Computed values

TlAsP2Se6 in P21 by r2SCAN+rVV10 → E_above_hull 0.0 meV/atom, cohesion energy 3.07 eV atom⁻¹, mass density 5.07 g/cm³, heat of formation with spin-orbit effects included -0.183 eV atom⁻¹
CaSbS₂Br in #12 by r2SCAN+rVV10 → enthalpy of formation -1.34 eV atom⁻¹
AgHg₃Cl₈ in #2 by DFT-HSE06 → computed E_g^dir 1.69 eV, computed SOC-corrected band gap 1.63 eV
arsenic dioxide in #7 by r2SCAN+rVV10 → enthalpy of formation -1.23 eV atom⁻¹ [measured: As2O4 (phase not stated): formation enthalpy = -734.8 kJ/mol (298 K)]
SrCuSbS₃ in #55 by r2SCAN + spin-orbit coupling → valence-band spin splitting Δ_v 0.00 meV, coefficient α of the SOC-induced valence-band spin splitting 0.00 eV Å, CB spin splitting 0.00 meV, conduction-band spin-splitting coefficient α 0.00 eV Å
ordered Sc₃SbTe₀.₅Se₁.₅ in #12 by DFT-r2SCAN → 5s orbital population per Te atom (occupied states) 1.7, barycentre of the filled part of the Te 5s band referenced to the Fermi energy -12.63 eV, 5p orbital population per Te atom (occupied states) 4.7, barycentre of the filled part of the Te 5p band referenced to the Fermi energy -4.19 eV, 4p orbital population per Se atom (occupied states) 4.7, barycentre of the filled part of the Se 4p band referenced to the Fermi energy -5.23 eV
IrAuSn₂ in #164 by DFT-r2SCAN → real part of the dielectric function at 633 nm -4.1, imaginary part of the dielectric function at 633 nm 17
ordered Cs₁.₅Rb₀.₅OsO₄ in #164 by DFT-r2SCAN → E_above_hull 27 meV/atom, cohesion energy 4.50 eV atom⁻¹, mass density 5.26 g/cm³, heat of formation with spin-orbit effects included -1.522 eV atom⁻¹
Bi₃Sb₂ in #8 by r2SCAN+rVV10 → 5p orbital population per Sb atom (occupied states) 3.3, barycentre of the filled part of the Sb 5p band referenced to the Fermi energy -2.73 eV
FrHgSbTe3 in P21/m by r2SCAN+rVV10 → 5d orbital population per Hg atom (occupied states) 10, centroid of the occupied Hg 5d PDOS (E_VBM = 0) -6.68 eV, 5s orbital population per Sb atom (occupied states) 1.9, centroid of the occupied Sb 5s PDOS (E_VBM = 0) -8.38 eV, 5p orbital population per Sb atom (occupied states) 2.7, 5s orbital population per Te atom (occupied states) 1.9
Zn₇Ga₅ in #12 by DFT-r2SCAN → bulk elastic modulus 71 GPa
Mg₅Pd in #65 by DFT-r2SCAN → width of the hyperbolic region 0.00 eV, mean imaginary part of the interband dielectric function from 800 to 2500 nm 25